Formula; System; Method; Remark; Fermi-level-independent charge state within the band gap of Si [e]
H-decorated P_Si near the interface of SiO2 on Si(001), interface model 3; Si side of interface 1, d = 0.3 Å; TASK; "one site in one model; shallow levels aren't counted; the passivant doesn't stay bonded at the defect"; 0.00
Si2N2O/Si(001); Si dangling bond (backed by three Si, a centre of the Pb family) with added OH near the interface, Si side of interface 1, d = 0.9 Å; HISS; "one site in one model; shallow levels aren't counted; a lower structure may be missing; its depth differs with its charge"; 0.00
F-decorated V_O near the interface of Hf0.5Zr0.5O2/SiO2/Si(001); 0.1 Å into the amorphous SiO2 from interface 2, the first interface of SiO2 with Hf0.5Zr0.5O2; HISS; "one site in one model; shallow levels aren't counted"; 1
DB_Si (Si2O back-bond configuration) with added Cl near the HfSiO4/Si(001) interface; d = 0.7 Å into Si, interface 1: upper Si(001)/HfSiO4; DFT-HSE06; "one site in one model; shallow levels aren't counted; a lower structure may be missing"; 0.00